Calculations on gaseous Mg(OH)(acac) (name: (acetylacetonato)(hydroxo)magnesium) with binary-encounter-Bethe (BEB) theory on Hartree-Fock orbitals with an ωB97M-V threshold (remark: this method missed its lab check) yield a maximum total electron-impact ionization cross section of 17.2 Å².

With binary-encounter-Bethe (BEB) theory on G0W0 levels//ωB97X-D3(BJ), we obtain for gaseous Ga(NEt2) (name: (diethylamido)gallium) (remark: this method missed its lab check) a maximum total electron-impact ionization cross section of 17.9 Å².

Calculations on gaseous AgCp (name: (cyclopentadienyl)silver) with binary-encounter-Bethe (BEB) theory on G0W0 levels//ωB97X-D3(BJ) (remark: not checked against measurements) yield a maximum total electron-impact ionization cross section of 19.3 Å² and an incident electron energy at maximum ionization cross section of 72 eV.

With binary-encounter-Bethe (BEB) theory on G0W0 levels//ωB97X-D3(BJ), we obtain for gaseous GeEtCl2 (name: dichloro(ethyl)germanium) (remark: this method missed its lab check) a maximum total electron-impact ionization cross section of 16.4 Å².

Calculations on gaseous Sn(NEtMe)2 (name: bis(ethylmethylamido)tin) with binary-encounter-Bethe (BEB) theory on G0W0 levels//ωB97X-D3(BJ) (remark: this method missed its lab check) yield a maximum total electron-impact ionization cross section of 28.0 Å².

With binary-encounter-Bethe (BEB) theory on Hartree-Fock orbitals with an ωB97M-V threshold, we obtain for gaseous Mg(EtCp)2 (name: bis(ethylcyclopentadienyl)magnesium) (remark: this method missed its lab check) a maximum total electron-impact ionization cross section of 34.3 Å².

With binary-encounter-Bethe (BEB) theory on Hartree-Fock orbitals with an ωB97M-V threshold, we obtain for gaseous TeH(vinyl) (name: hydrido(vinyl)tellurium) (remark: this method missed its lab check) a maximum total electron-impact ionization cross section of 10.5 Å².

Calculations on gaseous SeCl(NHtBu) (name: (tert-butylamido)chloroselenium) with binary-encounter-Bethe (BEB) theory on G0W0 levels//ωB97X-D3(BJ) (remark: this method missed its lab check) yield a maximum total electron-impact ionization cross section of 21.9 Å².

Calculations on gaseous HfF(NH2) (name: amidofluorohafnium) with binary-encounter-Bethe (BEB) theory on G0W0 levels//ωB97X-D3(BJ) (remark: not checked against measurements; the spin-orbit correction may lower a closed shell slightly too much) yield a maximum total electron-impact ionization cross section of 9.43 Å² and an incident electron energy at maximum ionization cross section of 69 eV.

With binary-encounter-Bethe (BEB) theory on G0W0 levels//ωB97X-D3(BJ), we obtain for gaseous Y(NH2)(OEt)2 (name: amidodiethoxoyttrium) (remark: not checked against measurements) a maximum total electron-impact ionization cross section of 23.7 Å² and an incident electron energy at maximum ionization cross section of 76 eV.

With binary-encounter-Bethe (BEB) theory on Hartree-Fock orbitals with an ωB97M-V threshold, we obtain for gaseous W(CO)4(py) (name: tetracarbonyl(pyridine)tungsten) (remark: not checked against measurements) a maximum total electron-impact ionization cross section of 27.7 Å² and an incident electron energy at maximum ionization cross section of 82 eV.

Calculations on gaseous AlCl2(hmds) (name: (bis(trimethylsilyl)amido)dichloroaluminium) with binary-encounter-Bethe (BEB) theory on Hartree-Fock orbitals with an ωB97M-V threshold (remark: this method missed its lab check) yield a maximum total electron-impact ionization cross section of 32.8 Å².

Calculations on gaseous Al(NEtMe)3 (name: tris(ethylmethylamido)aluminium) with binary-encounter-Bethe (BEB) theory on G0W0 levels//ωB97X-D3(BJ) (remark: this method missed its lab check) yield a maximum total electron-impact ionization cross section of 38.1 Å².

Calculations on gaseous Rh(EtCp)2 (name: bis(ethylcyclopentadienyl)rhodium) with binary-encounter-Bethe (BEB) theory on G0W0 levels//ωB97X-D3(BJ) (remark: not checked against measurements) yield a maximum total electron-impact ionization cross section of 45.0 Å² and an incident electron energy at maximum ionization cross section of 70 eV.

Calculations on gaseous SnCl3(NEt2) (name: trichloro(diethylamido)tin) with binary-encounter-Bethe (BEB) theory on Hartree-Fock orbitals with an ωB97M-V threshold (remark: this method missed its lab check) yield a maximum total electron-impact ionization cross section of 24.3 Å².

Calculations on gaseous IrOBr4 (name: tetrabromooxoiridium) with binary-encounter-Bethe (BEB) theory on G0W0 levels//ωB97X-D3(BJ) (remark: not checked against measurements) yield a maximum total electron-impact ionization cross section of 23.9 Å² and an incident electron energy at maximum ionization cross section of 66 eV.

With binary-encounter-Bethe (BEB) theory on G0W0 levels//ωB97X-D3(BJ), we obtain for gaseous Zr(OiPr)2 (name: diisopropoxozirconium) (remark: not checked against measurements; a ground state's spin is unsure; spin-contaminated) a maximum total electron-impact ionization cross section of 27.3 Å² and an incident electron energy at maximum ionization cross section of 72 eV.

Calculations on gaseous AlMe(OH)2 (name: dihydroxo(methyl)aluminium) with binary-encounter-Bethe (BEB) theory on Hartree-Fock orbitals with an ωB97M-V threshold (remark: this method missed its lab check) yield a maximum total electron-impact ionization cross section of 8.91 Å².

Calculations on gaseous CdI (name: cadmium monoiodide) with binary-encounter-Bethe (BEB) theory on Hartree-Fock orbitals with an ωB97M-V threshold (remark: this method missed its lab check) yield a maximum total electron-impact ionization cross section of 10.0 Å².

With binary-encounter-Bethe (BEB) theory on Hartree-Fock orbitals with an ωB97M-V threshold, we obtain for gaseous SnHI3 (name: hydridotriiodotin) (remark: this method missed its lab check) a maximum total electron-impact ionization cross section of 19.3 Å².

With binary-encounter-Bethe (BEB) theory on G0W0 levels//ωB97X-D3(BJ), we obtain for gaseous Hf(NiPr2)(OMe)3 (name: (diisopropylamido)trimethoxohafnium) (remark: not checked against measurements) a maximum total electron-impact ionization cross section of 40.2 Å² and an incident electron energy at maximum ionization cross section of 76 eV.

Calculations on gaseous Co(CO)(NO) (name: carbonyl(nitrosyl)cobalt) with binary-encounter-Bethe (BEB) theory on G0W0 levels//ωB97X-D3(BJ) (remark: not checked against measurements; spin-contaminated) yield a maximum total electron-impact ionization cross section of 10.6 Å² and an incident electron energy at maximum ionization cross section of 101 eV.

With binary-encounter-Bethe (BEB) theory on Hartree-Fock orbitals with an ωB97M-V threshold, we obtain for gaseous AlO2 (name: aluminium dioxide) (remark: this method missed its lab check) a maximum total electron-impact ionization cross section of 5.73 Å².

Calculations on gaseous TiMe4 (name: tetramethyltitanium) with binary-encounter-Bethe (BEB) theory on G0W0 levels//ωB97X-D3(BJ) (remark: not checked against measurements) yield a maximum total electron-impact ionization cross section of 18.0 Å² and an incident electron energy at maximum ionization cross section of 70 eV.

With binary-encounter-Bethe (BEB) theory on Hartree-Fock orbitals with an ωB97M-V threshold, we obtain for gaseous InH2(SMe) (name: dihydrido(methanethiolato)indium) (remark: this method missed its lab check) a maximum total electron-impact ionization cross section of 11.6 Å².

With binary-encounter-Bethe (BEB) theory on G0W0 levels//ωB97X-D3(BJ), we obtain for gaseous MoCl3Br (name: bromotrichloromolybdenum) (remark: not checked against measurements) a maximum total electron-impact ionization cross section of 19.1 Å² and an incident electron energy at maximum ionization cross section of 68 eV.

Calculations on gaseous HfCp2(NH2) (name: amidobis(cyclopentadienyl)hafnium) with binary-encounter-Bethe (BEB) theory on G0W0 levels//ωB97X-D3(BJ) (remark: not checked against measurements) yield a maximum total electron-impact ionization cross section of 33.6 Å² and an incident electron energy at maximum ionization cross section of 68 eV.

Calculations on gaseous RhCp(vtms) (name: (cyclopentadienyl)(vinyltrimethylsilane)rhodium) with binary-encounter-Bethe (BEB) theory on G0W0 levels//ωB97X-D3(BJ) (remark: not checked against measurements) yield a maximum total electron-impact ionization cross section of 39.5 Å² and an incident electron energy at maximum ionization cross section of 70 eV.

With binary-encounter-Bethe (BEB) theory on G0W0 levels//ωB97X-D3(BJ), we obtain for gaseous TiI2 (name: titanium diiodide) (remark: not checked against measurements) a maximum total electron-impact ionization cross section of 15.2 Å² and an incident electron energy at maximum ionization cross section of 54 eV.

With binary-encounter-Bethe (BEB) theory on G0W0 levels//ωB97X-D3(BJ), we obtain for gaseous NiF(dmamp) (name: (1-dimethylamino-2-methyl-2-propoxo)fluoronickel) (remark: not checked against measurements) a maximum total electron-impact ionization cross section of 24.6 Å² and an incident electron energy at maximum ionization cross section of 90 eV.

With binary-encounter-Bethe (BEB) theory on Hartree-Fock orbitals with an ωB97M-V threshold, we obtain for gaseous Si(iBu)F2 (name: difluoro(isobutyl)silicon) (remark: this method missed its lab check) a maximum total electron-impact ionization cross section of 14.4 Å².

With binary-encounter-Bethe (BEB) theory on G0W0 levels//ωB97X-D3(BJ), we obtain for gaseous Au(CO) (name: carbonylgold) (remark: not checked against measurements) a maximum total electron-impact ionization cross section of 9.83 Å² and an incident electron energy at maximum ionization cross section of 80 eV.